First-principles data

Formula  Case  Theory  Remark  Result
amorphous Ga-Zn mixed oxide with a molar Ga-to-Zn ratio of 5:1  Ga atom (bonded to 6 O; 2.61 Å from the defect) at interstitial H (charge -1; as H on metal; nearest metals Ga at 1.6 Å, Ga at 2.3 Å, Ga at 2.6 Å, Ga at 3.0 Å and Ga at 3.2 Å)  LAK on r2SCAN geometries  such values missed their lab check; a learned potential made the glass; usually not the lowest form at this charge  quadrupole coupling C_Q of ⁷¹Ga 16.4 MHz
amorphous Ga2O3  Ga atom (bonded to 4 O; 3.73 Å from the defect) at an O vacancy with one H 3.0 Å away (charge -1; as H on metal; the missing O was bonded to 3 Ga; the metals nearest to the vacant site are Ga at 1.5 Å, Ga at 1.8 Å, Ga at 2.3 Å, Ga at 3.2 Å and Ga at 3.5 Å)  LAK on r2SCAN geometries  such values missed their lab check; a learned potential made the glass; metals trap two of the electrons  quadrupole coupling C_Q of ⁷¹Ga -22.7 MHz
amorphous Ga-Zn mixed oxide with a molar Ga-to-Zn ratio of 2:1  Ga atom (bonded to 4 O; to 5 O without the defect; 3.33 Å from the defect) at interstitial H (charge -1; as a hydroxyl; nearest metals Ga at 2.4 Å, Zn at 2.5 Å, Zn at 3.1 Å, Ga at 3.1 Å and Zn at 3.2 Å)  r2SCAN meta-GGA  such values missed their lab check; a learned potential made the glass; it may ionize in a larger cell; metals trap two of the electrons; the sign means little, as η is near 1  quadrupole coupling C_Q of ⁷¹Ga 5.2 MHz; field-gradient asymmetry η 0.92